DFT results

We ran r2SCAN+rVV10 on C2H2BrN3Zn [P2_1/c] and found that its exfoliation energy of the unrelaxed monolayer is 28.9 meV/Å^2, its bulk interlayer spacing is 5.64 angstrom and its closest interlayer contact distance is 2.63 angstrom.

We ran r2SCAN+rVV10 on Ca(BC4N4)2·3H2O [P-1] and found that its exfoliation energy of the unrelaxed monolayer is 40.7 meV/Å^2, its bulk interlayer spacing is 7.79 angstrom and its closest interlayer contact distance is 1.88 angstrom.

We ran r2SCAN+rVV10 on C4H2KN3O [P2_1/c] and found that its exfoliation energy of the unrelaxed monolayer is 30.8 meV/Å^2, its bulk interlayer spacing is 9.48 angstrom and its closest interlayer contact distance is 1.84 angstrom.

We ran r2SCAN+rVV10 on uranyl tellurite [Pbcm] and found that its exfoliation energy of the unrelaxed monolayer is 64.6 meV/Å^2, its bulk interlayer spacing is 5.28 angstrom and its closest interlayer contact distance is 2.80 angstrom.

We ran r2SCAN+rVV10 on BiAlCl6 [P21/c] and found that its exfoliation energy of the unrelaxed monolayer is 11.8 meV/Å^2, its bulk interlayer spacing is 4.32 angstrom and its closest interlayer contact distance is 3.21 angstrom.

We ran r2SCAN+rVV10 on C5H5Ag2Cl2NS [P2_1/c] and found that its exfoliation energy of the unrelaxed monolayer is 61.9 meV/Å^2, its bulk interlayer spacing is 9.52 angstrom and its closest interlayer contact distance is 2.22 angstrom.

We ran r2SCAN+rVV10 on Cl1 In1 S4 Sb2 [C2/m] and found that its exfoliation energy of the unrelaxed monolayer is 36.3 meV/Å^2, its bulk interlayer spacing is 5.73 angstrom and its closest interlayer contact distance is 3.36 angstrom.

When Au1 F5 Pb1 [C2/c] is calculated with r2SCAN+rVV10, the exfoliation energy of the unrelaxed monolayer is 39.4 meV/Å^2, the bulk interlayer spacing is 5.06 angstrom and the closest interlayer contact distance is 2.75 angstrom.

We ran r2SCAN+rVV10 on C12H12NaO12Sm [C2221] and found that its exfoliation energy of the unrelaxed monolayer is 240.4 meV/Å^2, its bulk interlayer spacing is 15.22 angstrom and its closest interlayer contact distance is 1.59 angstrom.

We ran r2SCAN+rVV10 on Br1 Li1 O3 [P2_1] and found that its exfoliation energy of the unrelaxed monolayer is 21.5 meV/Å^2, its bulk interlayer spacing is 5.45 angstrom and its closest interlayer contact distance is 3.00 angstrom.

We ran r2SCAN+rVV10 on RbMgAsO4·6H2O [Pmn2_1] and found that its exfoliation energy of the unrelaxed monolayer is 212.8 meV/Å^2, its bulk interlayer spacing is 6.16 angstrom and its closest interlayer contact distance is 1.60 angstrom.

When C7H6AgN5 [P2_1/c] is calculated with r2SCAN+rVV10, the exfoliation energy of the unrelaxed monolayer is 58.1 meV/Å^2, the bulk interlayer spacing is 9.18 angstrom and the closest interlayer contact distance is 2.04 angstrom.

When NaAt·2H2O [P-1] is calculated with r2SCAN+rVV10, the exfoliation energy of the unrelaxed monolayer is 25.8 meV/Å^2, the bulk interlayer spacing is 6.43 angstrom and the closest interlayer contact distance is 2.70 angstrom.